First-principles data

When Y2Ir2In3 [C2/m] is calculated with r²SCAN, the bare Drude plasma energy is 3.86 eV, the smallest principal value of unscreened ħω_p is 3.37 eV, the lowest plasmon energy is 12.81 eV, the solar absorptivity of the opaque material is 46 %, the visible light transmittance of a 10 nm film is 31 % and the spectral width of the hyperbolic regime is 0.00 eV.

We ran r²SCAN on tetragonal strontium silver silicide (SrAgSi3) [I4mm] and found that its bare Drude plasma energy is 5.30 eV, its smallest principal value of unscreened ħω_p is 2.51 eV, its lowest plasmon energy is 14.00 eV, its solar absorptivity of the opaque material is 42 %, its visible light transmittance of a 10 nm film is 22 % and its spectral width of the hyperbolic regime is 0.00 eV.